Calculated properties

Compound, Symmetry, Method, Remark, Mixing enthalpy with respect to C2/m PdGeS3 and C2/m PdSiS3 [meV per atom]
Pd2SiGeS6, No. 8, B3PW91, doubtful: it includes the strain energy of another functional's geometry, 0.791